Computed values

Task: estimate the LAK on r²SCAN geometries result for an O atom (bonded to 3 In and 1 Zn; 2.99 Å from the defect) at interstitial H (charge -1; as a hydroxyl; nearest metals Ga at 2.3 Å, Zn at 2.5 Å, Ga at 2.6 Å, In at 2.8 Å and In at 2.8 Å) in In-Ga-Zn oxide (amorphous, 3:2:1 metal atomic ratio) (remark: such values missed their lab check; a learned potential made the glass; metals trap two of the electrons, and in HSE06 such forms are almost never as stable as charge +1; includes a lasting rearrangement of the glass).
Answer: ¹⁷O quadrupolar coupling constant C_Q -2.70 MHz

Q: What does ωB97X-D3(BJ) give for gaseous InMe3(SMe2)⁻ (doublet, in loosely held pieces, anion of: (dimethyl sulfide)trimethylindium) (remark: the ion is at best metastable)?
A: The Hirshfeld charge on In is 0.09 e and the spin population (Hirshfeld) of the indium atom is 0.74.

Task: estimate the rev-vdW-DF2 result for Zn(C2H5)2* + MoO2F2* → Zn(C2H5)2F* + MoO2F* on Mo(110) (remark: this method puts whole depositions too far uphill; a bond is so stretched that an adsorbate may be little more than its pieces).
Answer: reaction energy at infinite separation of the adsorbed species -0.05 eV

Q: What does ωB97M-V//ωB97X-D3(BJ) give for the gas-phase dissociation In(NEtMe)3 → In(NEtMe)2 + NEtMe (remark: not checked against measurements)?
A: The D_0 is 2.37 eV.

Task: estimate the hybrid DFT (HSE06) result for a defect pair of a vacancy on the oxygen sublattice and titanium-site aluminum in rutile titanium dioxide (#136) (charge +2, spin 1/2, about C1 symmetry, nucleus: O with 2 Ti at 1.89 to 2.07 Å and 1 Al at 1.90 Å, 2.57 Å from the atom with the most spin).
Answer: Fermi contact hyperfine coupling a_iso of ¹⁷O -8.62 MHz, anisotropic part b of the ¹⁷O hyperfine interaction (A∥ = a_iso + 2b) -6.83 MHz, nuclear quadrupole coupling constant of ¹⁷O -2.17 MHz, EFG asymmetry parameter η 0.83, atomic spin population (Voronoi partitioning) 0.038 electrons and local s-channel spin population (PAW-sphere projection) 0.001 electrons

Q: What does ωB97M-V//ωB97X-D3(BJ) give for the gas-phase dissociation BHF⁻ → BH + F⁻ (remark: not checked against measurements)?
A: The 0 K dissociation energy is 3.33 eV.

Task: estimate the LAK on r²SCAN geometries result for an H atom (neighbours Ga at 1.61 Å (which has 3 O), Zn at 1.91 Å (2 O); nearest O at 2.81 and 2.85 Å) at an O vacancy holding two H (charge 0; as two H on metals; the missing O was bonded to 1 In, 1 Ga and 1 Zn; nearest metals Ga at 1.7 Å, Zn at 1.8 Å, In at 2.7 Å, Zn at 2.8 Å and In at 3.5 Å) in a-InGaZnO4 at a low density of 5.24 g/cm³ (remark: such values missed their lab check, which had only other elements; a learned potential made the glass).
Answer: quadrupolar coupling C_Q(²H) 0.066 MHz and EFG asymmetry parameter η 0.33

Task: estimate the transition-state theory on r²SCAN+rVV10 result for the reaction Ru(PhEt)(Et-chd) → Ru(PhEt)* + Et-chd* (Ru(PhEt)(Et-chd) = (1-ethyl-1,4-cyclohexadiene)(ethylbenzene)ruthenium) at a full inhibitor layer of aniline (bound by aniline → C6H6N* + ½ H2; 1.9 per nm²), less one molecule per cell, on bare (0001) face of ruthenium (1.57 nm² surface unit cell, gas-phase pressure of 10 Pa) (remark: not checked against measurements; from a constrained structure, not a true saddle; with estimated vibrations).
Answer: Arrhenius activation energy of the surface reaction starting from the adsorbed state at 250 °C 1.92 eV, log10 A (s⁻¹), reaction from the adsorbed state, 250 °C 13.1, log10 of the forward rate constant from the adsorbed state (s⁻¹) at 250 °C -5.4, log10 of the backward rate constant (s⁻¹) at 250 °C -0.7 and base-10 logarithm of the per-site forward rate in s⁻¹ at 250 °C, assuming no reverse reaction -5.4

Q: What does r²SCAN-D4//ωB97X-D3(BJ) give for the gas-phase ion-pair formation e⁻ + tBu-amd → (CH3)2CNC(CH3)NC(CH3)3⁺ + CH3⁻ + e⁻ (parent molecule: the neutral radical of the N,N'-di-tert-butylacetamidinato ligand) (remark: not checked against measurements)?
A: The 0 K thermochemical limit for the reaction is 8.10 eV.

Q: What does LAK give for Ca2Rh5B4 (Fmmm) (r2SCAN structure, axes a < b < c)?
A: The resistivity–mean free path product for transport along a, constant-λ approximation is 18.3 ×10⁻¹⁶ Ω m², the ρ₀λ product along b (constant mean free path approximation) is 20.0 ×10⁻¹⁶ Ω m², the resistivity–mean free path product for transport along c, constant-λ approximation is 16.0 ×10⁻¹⁶ Ω m² and the ρ×λ figure of merit (constant mean free path, from the isotropic average of the conductivity tensor) is 18.0 ×10⁻¹⁶ Ω m².

Task: estimate the ωB97X-D3(BJ) result for gaseous InMe(NMe2)2⁻ (doublet, anion of: bis(dimethylamido)(methyl)indium).
Answer: ZPE 5.320 eV

Task: estimate the r²SCAN+rVV10 result for a vacuum-separated Hf0.5Zr0.5O2 (001) slab containing 7 cation planes and constructed from the tetragonal structure (space group P42/nmc) (indexed with a = 3.6 Å, b = 3.6 Å, c = 5.2 Å, alternating Hf/Zr layers, no adsorbates) (remark: not checked against measurements).
Answer: effective coordination number in cation layer 1 from the surface, averaged over both faces 4.7, effective coordination number in cation layer 2 from the surface, averaged over both faces 5.8, effective coordination number in cation layer 3 from the surface, averaged over both faces 6.3 and effective coordination number in cation layer 4 from the surface, averaged over both faces 6.5

Task: estimate the HSE06 on r²SCAN geometries result for a hydroxyl's O at interstitial H (charge -1; with two electrons trapped on metals) in In-Zn-O in the amorphous phase (In:Zn at. ratio 1:2) (remark: such values missed their lab check; a learned potential made the glass; most sites may ionize in a larger cell; some sites include a lasting rearrangement of the glass; most sites are probably less stable than at charge +1).
Answer: mean magnitude of the ¹⁷O quadrupolar coupling constant C_Q over 8 sites 5.49 MHz, min abs(C_Q) of ¹⁷O over 8 sites 3.74 MHz, maximum absolute nuclear quadrupole coupling constant C_Q of oxygen-17 among 8 sites 6.61 MHz and standard deviation (1σ) of the magnitude of the ¹⁷O quadrupolar coupling constant C_Q over 8 sites 1.10 MHz

Task: estimate the scalar-relativistic r²SCAN result for an isolated system of one neutral sulfur atom and one neutral nickel atom (lowest-energy electronic solution found).
Answer: energy spacing of the two most stable electronic configurations identified at an interatomic distance of 1.8 Å 0.65 eV

Task: estimate the DFT-PBEsol result for Fe on Ti's site in alpha-Ti (P63/mmc) (remark: this method missed its lab check).
Answer: lowest eigenvalue of the elastic dipole tensor (positive for lattice expansion) -7.3 eV, P_2, elastic dipole tensor eigenvalue with P_1 ≤ P_2 ≤ P_3 (positive for expansion) -6.7 eV and highest principal component of the elastic dipole tensor, P_max (positive for expansion of the host) -1.5 eV

Q: What does HISS give for oxygen-site bromine in α-alumina (total magnetic moment 2 μB for q = +3 and 1 μB for q = +2) (remark: one charge is never the lowest (negative U); the spin is unsure)?
A: The mass-weighted atomic displacement between the relaxed +3 and +2 charge states is 2.19 amu^½ Å and the largest atomic displacement between the +3 and +2 charge states is 0.21 Å.